Calculated properties

When the homogeneous gas-phase silylation step GeCl4 + Si2Cl6 → GeCl3SiCl3 + SiCl4 is calculated with ωB97X-D3(BJ), the new Ge–Si bond length in the first product is 2.35 angstrom, the first-product Mayer bond order for the newly created Ge–Si bond is 0.85, the Hirshfeld charge of Ge in the first product is 0.31 e, the length of the newly formed Si–Cl bond in the second product is 2.02 angstrom, the Mayer bond order between the newly bonded Si and Cl atoms in the second product is 1.25 and the Hirshfeld charge of the silicon atom in the second product is 0.34 e.

We ran B3LYP-D4/C-PCM on the first transition state in the aqueous cleavage of the Ge-Si bond of Ge(SiH3)(OH)2-SiH3 (a cluster model of SiGe) by HF (4 further explicit waters, etchant at 1 mol/L, direct path with no adduct; at this point: Ge-F forms and Ge-Si breaks) and found that its Ge–Si distance to the leaving group is 3.669 angstrom, its magnitude of the imaginary frequency ν‡ is 48 cm^-1, its length of the forming Ge–F bond is 1.809 angstrom and its forming bond–leaving group bond angle is 161 deg.

We ran B3LYP-D4/C-PCM on the first intermediate in the aqueous oxidation of the Ge-Si bond of GeH(SiH3)(OH)-SiH3 (a cluster model of SiGe) by H2O2 with HCl (3 further explicit waters, etchant at 1 mol/L, its parts already together, multistep oxidation; at this point: with the bond whole) and found that its Ge–Si distance to the leaving group is 2.383 angstrom.